Calculated properties

According to r2SCAN+rVV10, the reaction TiCl3* → TiCl2* + Cl* (further dissociation; following TiCl4 → TiCl3* + Cl*; the grafted Ti is bonded to three Mo of the surface) on bare Mo(110) (1.12 nm² cell) (remark: not checked against measurements) has an energy of reaction of -0.03 eV and a best-site reaction energy to the product, among the sites sampled of -0.25 eV.

According to r2SCAN+rVV10//rev-vdW-DF2, the reaction CH3C(CH)CH* → CH3CCH* + CH* on W(110) (remark: not checked against measurements) has a reaction energy with each species adsorbed separately of -1.85 eV.

At the rev-vdW-DF2 level, HCl* dissociation to Cl* and H* on the Si-terminated TaSi2(10-12) surface (remark: not checked against measurements) shows a reaction energy with each species adsorbed separately of -1.46 eV.

According to RPBE//rev-vdW-DF2, the reaction Ru(EtCp)(dmpd)* → Ru(cyclo[C(CHCH3)CHCHCHCH])(dmpd)* + H* on Ru(10-11) (dmpd: 2,4-dimethylpentadienyl) (remark: this method puts whole depositions too far uphill; close to its periodic image, so may depend on the cell's size) has a reaction energy with each species adsorbed separately of -1.83 eV.

At the r2SCAN+rVV10//rev-vdW-DF2 level, the decomposition of chemisorbed or physisorbed SiF4 to surface-bound SiF3 and F on Si/Ti-terminated Ti5Si3(0001) (remark: not checked against measurements; run without spin, with rev-vdW-DF2's change with spin added; the program warned about an electronic state) shows a reaction energy with each species adsorbed separately of -1.46 eV.

At the HSE06-D3(BJ)//r2SCAN+rVV10 with a ωB97M-V cluster correction level, the etch step (*O)3Si(CH3) + HF(g) → (*O)3SiF + CH4(g) (HF replacing CH3) on amorphous SiO2 surface bearing 4.1 Si-CH3 groups per square nanometer (at the silicon atom originally bound to oxygen at 1.61, 1.64 and 1.66 Å and to carbon at 1.84 Å, with the 1.84 Å bond being cleaved, 1.45 nm² slab model) (remark: not checked against measurements; may include the release of crowding strain; one patch of a glass that a learned potential made; one site of one small amorphous model) shows a reaction energy from separated reactants to separated products of -1.61 eV, a reaction energy before product desorption (relative to isolated reactants) of -1.73 eV and a desorption energy of the gas-phase product of 0.12 eV.

At the RPBE//rev-vdW-DF2 level, scission of SiClF2* into SiClF* and F* on the (100) face of the δ phase of Ni2Si terminated by Ni (axes b < a < c) (remark: not checked against measurements) shows a reaction energy with each species adsorbed separately of 0.81 eV.

At the rev-vdW-DF2 level, the reaction CH3OH* → CH3O* + H* on Si-terminated IrSi(011) (axes b < a < c) (remark: not checked against measurements) shows a reaction energy with each species adsorbed separately of -0.77 eV.

According to rev-vdW-DF2, H atom transfer from adsorbed CH3CCH to the Al-terminated RuAl(100) surface, leaving CH3CC* (remark: not checked against measurements; the program warned about an electronic state) has a reaction energy with each species adsorbed separately of 0.41 eV.

According to rev-vdW-DF2//r2SCAN+rVV10, the reaction [C4H10O3P]H* + HfCl4 → [C4H10O3P]HfCl3* + HCl at a full inhibitor layer of butylphosphonic acid (bound by BuPO3H2 + OH* → PC4H10O3* + H2O; 3.3 per nm²) on a-HfO2 with an OH site density of 6.7 sites/nm² (simulation cell cross-section 1.19 nm²) (remark: not checked against measurements; one patch of a glass that a learned potential made; the separated products may be too high) has a reaction energy from the separated reactants to the separated products of -0.46 eV.

According to rev-vdW-DF2, the fragmentation of the cyclic adsorbate CH(SiH3)CHCHCHCH into Cp and SiH3 adspecies on the silicon-terminated (112) facet of tetragonal MoSi2 (remark: not checked against measurements; the surface itself rearranges) has a reaction energy with each species adsorbed separately of -0.11 eV.

According to r2SCAN on r2SCAN+rVV10 geometries, the reaction Ti-O + NH3 → Ti-NH2 + H-O of one molecule with one Ti-O bond in amorphous TiO2 (mean over 3 typical bonds) (remark: the same calculation in r2SCAN+rVV10 missed its lab check on reaction energies; a learned potential made the glass; the search is unsure in glasses with a metal; at some sites the attacked bond doesn't fully break) has an energy change on reaction, starting from the free gas and the gas-free glass (negative when favoured) of 1.66 eV.